formula & case & theory & κ_ph [W/(m K)] & isotopically pure κ_ph [W/(m K)] & κ_L at 100 nm grain size [W/(m K)] & thermal diffusivity due to phonons [mm²/s] & C_V per unit volume [MJ/(m³ K)] & C_v-weighted anharmonic phonon linewidth as % of frequency \\
\hline
inverse trirutile V₂WO₆ & temp. 300 K & r2SCAN+U & 10 & 10 & 6.8 & 3.6 & 2.91 & 1.9 \\